DFT results

CGeNb2 MAX phase; PBEsol; ΔHf -0.6 eV atom⁻¹
RuSc4 (I4/m); optPBE-vdW; ΔHf -0.3 eV atom⁻¹
InSbSeTe2 (C2/m); r²SCAN+D3(BJ); ΔHf -0.4 eV atom⁻¹
La2MgO6Zr (C2/m); PBEsol; ΔHf -3.4 eV atom⁻¹
GaOsSr2 (R3m); SevenNet-l3i5 (machine-learned potential); ΔHf -0.1 eV atom⁻¹
stannite-type Cu2HgSiTe4; r²SCAN; ΔHf -0.2 eV atom⁻¹
C3CrSiTa (P3m1); RPA@PBEsol (remark: doubtful: it includes the strain energy of another functional's geometry); ΔHf 0.2 eV atom⁻¹
BiF2Pb2SbZn2 (P4mm); PBEsol; ΔHf -0.8 eV atom⁻¹
CaMgSe2 (R3m); PBEsol; ΔHf -1.4 eV atom⁻¹
Au3Ca2Pt (R-3m); LDA; ΔHf -0.8 eV atom⁻¹
half-Heusler AsCoZr; r²SCAN; ΔHf -0.9 eV atom⁻¹
Ga2O3 (R3m); TM (remark: doubtful: the cell isn't fully relaxed); ΔHf -1.9 eV atom⁻¹ [measured: Ga2O3 (C2/m): formation enthalpy = -259.9 kcal/mol (298 K)]
BiF6Li (P312); r²SCAN; ΔHf -2.3 eV atom⁻¹
Al5Ge3Sr2 (P-4m2); WC; ΔHf -0.3 eV atom⁻¹
Ti3S3Se2Te (Cm); optB88-vdW (remark: doubtful: it includes the strain energy of another functional's geometry); ΔHf -1.3 eV atom⁻¹
Cu2GaTi (F-43m); r²SCAN+SOC; ΔHf -0.2 eV atom⁻¹
AgIn2GaF6 (P-3m1); PET-MAD-S 1.6 (machine-learned potential); ΔHf -2.1 eV atom⁻¹
MgRh2O6 (P-31m); r²SCAN; ΔHf -1.1 eV atom⁻¹
Pb2Sc3 (R-3m); r²SCAN-L; ΔHf -0.3 eV atom⁻¹
Ge3PbSiSn7 (P3m1); r²SCAN; ΔHf 0.1 eV atom⁻¹
FePt2Zn (P4/mmm); r²SCAN+rVV10 (remark: doubtful: it includes the strain energy of another functional's geometry); ΔHf -0.5 eV atom⁻¹
Ni3RuY4 (P4/mmm); HSE06; ΔHf -0.4 eV atom⁻¹
Al2Au4ScTi (P4/mmm); MACE-MPA-0 (machine-learned potential); ΔHf -0.6 eV atom⁻¹
GaN5Y4 (C2/m); r²SCAN; ΔHf -1.5 eV atom⁻¹